First-principles data

Y2W3O12 (space group P21/c) | DFT-r2SCAN | density: 6.75 g/cm³ | energy above competing phases: 11 meV/atom | cohesive energy: 6.75 eV/atom; vs experimental value: Y2W3O12 (Pbcn): density = 4.4 g/cm³
Na2PtAl3O6 (space group #166) | DFT-r2SCAN | density: 5.96 g/cm³ | energy above competing phases: 27 meV/atom | cohesive energy: 5.56 eV/atom | states at Fermi level: 0.04 per eV per atom
Rb2SnCl2F2 (space group Pnma) | r2SCAN+rVV10 | density: 3.64 g/cm³ | energy above competing phases: 21 meV/atom | cohesive energy: 3.71 eV/atom
SrGeO3 (space group #221) | r2SCAN+rVV10 | density: 6.34 g/cm³ | cohesive energy: 5.44 eV/atom; vs experimental value: SrGeO3 (triclinic, P-1): density = 4.47 g/cm³ (direct density measurement)
AgZnIn4 (space group #125) | DFT-r2SCAN | density: 7.91 g/cm³ | energy above competing phases: 37 meV/atom | cohesive energy: 2.33 eV/atom | states at Fermi level: 0.38 per eV per atom
Zr3NbBe2B6 (space group #191) | DFT-r2SCAN | density: 5.87 g/cm³ | energy above competing phases: 26 meV/atom | cohesive energy: 6.55 eV/atom | states at Fermi level: 0.18 per eV per atom
Ba10HgPtV6O24 (space group #147) | r2SCAN+U | density: 5.37 g/cm³ | energy above competing phases: 38 meV/atom
SrNiH3 (space group #194) | DFT-r2SCAN | density: 4.86 g/cm³ | energy above competing phases: 39 meV/atom | cohesive energy: 3.14 eV/atom | states at Fermi level: 0.20 per eV per atom
LiSrP (space group #194) | r2SCAN+rVV10 | density: 3.16 g/cm³ | energy above competing phases: -72 meV/atom | cohesive energy: 3.53 eV/atom
Pb2TiSnO6 (space group P4mm) | DFT-r2SCAN | density: 8.48 g/cm³ | energy above competing phases: 35 meV/atom | cohesive energy: 5.12 eV/atom
Sn3IrF3 (space group #204) | r2SCAN+rVV10 | density: 7.75 g/cm³ | cohesive energy: 4.67 eV/atom
InCl (space group #215) | DFT-r2SCAN | density: 3.77 g/cm³ | cohesive energy: 2.77 eV/atom; vs experimental value: InCl (P213): density = 4.2 g/cm³, cohesive energy = 2.95 eV per atom
Mg2Zn3O8H8Br4Cl2 (space group #2) | r2SCAN+rVV10 | density: 3.38 g/cm³ | energy above competing phases: 2 meV/atom | cohesive energy: 3.54 eV/atom
Mg3WO6 (space group #14) | r2SCAN+U | density: 5.73 g/cm³ | energy above competing phases: 63 meV/atom
InGa3O4(OH)4 (space group Pm) | DFT-r2SCAN | density: 5.40 g/cm³ | energy above competing phases: 21 meV/atom | cohesive energy: 4.33 eV/atom
Tl2GaGe2Si2BO12 (space group C2/c) | DFT-r2SCAN | density: 5.05 g/cm³ | energy above competing phases: 18 meV/atom | cohesive energy: 5.39 eV/atom
LiGaSi5As6 (space group P31m) | DFT-r2SCAN | density: 3.70 g/cm³ | energy above competing phases: 40 meV/atom | cohesive energy: 3.67 eV/atom
Mo2GeAs (space group #187) | DFT-r2SCAN | density: 8.81 g/cm³ | energy above competing phases: 71 meV/atom | cohesive energy: 4.66 eV/atom | states at Fermi level: 0.57 per eV per atom
NaLaSn6 (space group #225) | DFT-r2SCAN | density: 6.69 g/cm³ | cohesive energy: 3.34 eV/atom | states at Fermi level: 0.358 per eV per atom
TiPdAs (space group #189) | r2SCAN+rVV10 | density: 8.11 g/cm³ | cohesive energy: 4.94 eV/atom | states at Fermi level: 0.129 per eV per atom
ordered In0.5Al0.5P (space group #24) | DFT-r2SCAN | density: 3.69 g/cm³ | energy above competing phases: 6 meV/atom | cohesive energy: 3.75 eV/atom
ScZrH6 (space group #200) | DFT-r2SCAN | density: 4.23 g/cm³ | energy above competing phases: 71 meV/atom | cohesive energy: 3.43 eV/atom | states at Fermi level: 0.19 per eV per atom
HfTa2O7 (space group #52) | DFT-r2SCAN | density: 8.87 g/cm³ | energy above competing phases: 33 meV/atom | cohesive energy: 7.49 eV/atom
Li2O2 (space group #189) | DFT-r2SCAN | density: 2.36 g/cm³ | energy above competing phases: 14 meV/atom | cohesive energy: 3.71 eV/atom; vs experimental value: Li2O2 (hexagonal, P63/mmc): density = 2.36 g/cm³